Calculated properties

- (001)-cut slab of alpha-PbO2-type TiO2 (Pbcn) with 6 cationic layers and vacuum on both sides, indexing cell 4.5 × 5.5 × 4.9 Å, surface cell 2×1, H2O coverage per face: 3 per 50 Å²: LDA on r²SCAN+rVV10 geometries (remark: not checked against measurements; sensitive to the arrangement of H) size of the vacuum-level shift from one face to the other 0.00 eV
- S diffusion along the coherent interface of Ir(111) with Ru(0001), 1:1 surface cells in registry, relative rotation 0°, ruthenium strained by 0.5% and 0.5%: RPBE (remark: the same calculation in r2SCAN missed its lab check; an idealized interface) activation energy for diffusion along [-101] (including any defect formation energy) 2.68 eV, activation energy for diffusion along [1-21] (including any defect formation energy) 2.68 eV, activation energy difference relative to bulk diffusion, along the easiest direction 0.06 eV, Qgb,min − Q_bulk + E_seg -0.18 eV
- SiC in F-43m, interstitial C at the core of the pure-edge Lomer dislocation with Si core atoms, Burgers vector 1/2⟨110⟩, line along ⟨110⟩, glide plane (001), core structure: 5/7 ring, one defect per 12.3 Å of line: HSE06 on r²SCAN geometries (remark: not checked against measurements; the crystal between the cell's cores is strongly sheared) ground-state charge of the core-segregated defect with EF at the middle of the band gap 1 e, most stable charge state in the bulk with the Fermi level at mid-gap 1 e, Fermi level above the bulk VBM at which the defect at the core changes between charge states +2 and +1 0.81 eV, Fermi level above the bulk VBM at which the defect at the core changes between charge states +1 and 0 1.30 eV, (+2/+1) transition level above the bulk valence band maximum for the defect in bulk material 1.03 eV, (+1/0) transition level above the bulk valence band maximum for the defect in bulk material 1.74 eV
- Ru(0001), with a quarter layer of O in hcp hollows (2×2), C atom (bonded to 2 H and 2 C; one of 2 alike) of intact adsorbed (benzene)(1,3-cyclohexadiene)ruthenium, coverage 0.99 per nm²: r²SCAN ΔSCF on r²SCAN+rVV10 geometries (remark: not checked against measurements; partly dissociated, with a bond stretched by over 18%; at best metastable, as a reacted form is lower) core-level C 1s binding-energy shift (relative to C bonded to 2 H and 2 C in gaseous Ru(C6H6)(chd), after adding the adsorbate-free surface's work function) 0.04 eV, initial-state part of the C 1s shift (relative to C bonded to 2 H and 2 C in gaseous Ru(C6H6)(chd), after adding the adsorbate-free surface's work function) 1.58 eV
- amorphous SiO2 with Si-CH3 at a density of 4.1 nm⁻², one impact of a neutral 25 eV Kr atom, incident along the normal, aimed at a point 0.1 Å from the highest Si atom, on a line that passes 1.28 Å from H 1.7 Å above the top and 1.40 Å from C 0.8 Å above the top, slab at 0 K, at the moment of the greatest force on the projectile: RPBE on r²SCAN geometries (remark: not checked against measurements; one trajectory, not a mean; a learned potential made the glass) potential energy relative to the slab at rest and the projectile at infinity 12.09 eV
- amorphous 1:3:6 indium-gallium-zinc oxide, O atom (bonded to 2 Ga and 2 Zn; 3.07 Å from the defect) at an O vacancy (charge 0; the missing O was bonded to 2 Ga and 2 Zn; nearest metals Ga at 1.5 Å, Zn at 1.6 Å, Zn at 2.3 Å, Ga at 2.7 Å and Ga at 3.5 Å): DFT (r2SCAN) (remark: such values missed their lab check; a learned potential made the glass) ¹⁷O quadrupolar coupling constant C_Q -1.94 MHz, electric-field-gradient (EFG) asymmetry η 0.37
- a single Al adatom on Ti(0001) under 1.5% of biaxial compression: RPBE (remark: the same calculation in r2SCAN+rVV10 missed its lab check on metal adatoms) adsorption energy relative to the free atom (negative = bound) -3.293 eV
- amorphous 1:2:1 indium-gallium-zinc oxide, O atom (bonded to 2 In, 1 Ga and 1 Zn; 2.66 Å from the defect) at an O vacancy (charge +2; the missing O was bonded to 1 In and 2 Zn; nearest metals Zn at 2.0 Å, In at 2.0 Å, Zn at 2.1 Å, Ga at 3.5 Å and In at 3.7 Å): LAK on r²SCAN geometries (remark: such values missed their lab check; a learned potential made the glass; includes a lasting rearrangement of the glass) ¹⁷O quadrupolar coupling constant C_Q 2.32 MHz
- MgZnSe2 in P-4m2, Sb incorporated on the Mg sublattice (Sb_Mg), ordered alloy: hybrid DFT (HSE06) shortest Sb–Se bond length, q = 0 2.71 Å, Sb displacement from the ideal lattice site, charge state 0 0.77 Å, shortest Sb–Se bond length, q = -1 2.71 Å, Sb displacement from the ideal lattice site, charge state -1 0.87 Å
- theta-Al2O3, pair made of Mg incorporated on the Al sublattice and Si incorporated on the Al sublattice (Mg_Al–Si_Al), charge +1, spin 1/2, on the Al site with 4 O at a mean 1.77 Å and the Al site with 6 O at a mean 1.93 Å, about C1 symmetry, nucleus: Al with 6 O at 1.87 to 1.96 Å, 1.96 Å from the atom with the most spin: hybrid DFT (HSE06) (remark: HSE06, which gave the structure, may spread the hole too far; the isotropic part lacks core polarization) smallest-magnitude principal value of the ²⁷Al hyperfine tensor -13.5 MHz, intermediate-magnitude principal component of A(²⁷Al) -16.6 MHz, largest-magnitude principal value of the ²⁷Al hyperfine tensor -16.7 MHz
- the aqueous cleavage of the Si-O bond of Si(OH)2-O in the ring Si(OH)2O(SiH2O) (a cluster model of strained SiO2) by HO2⁻ (keeping its O-O bond), 3 further explicit waters, etchant at 1 mol/L, associative path: DLPNO-CCSD(T)/CBS//B3LYP-D4 plus ωB97M-V/SMD solvation (remark: this method missed its lab check; another of the molecules may react from a side branch more easily) effective activation Gibbs energy at 25 °C (maximum rise above the lowest preceding minimum, reactants included) 39.5 kJ mol⁻¹, log10 k (Eyring, per bond, k in s⁻¹, 25 °C, 1 M etchant) 5.9
- V2N in P-31m, In incorporated on the vanadium sublattice (In_V): optB86b-vdW on r²SCAN geometries (remark: not checked against measurements) solution energy of In relative to bulk In and bulk V 4.22 eV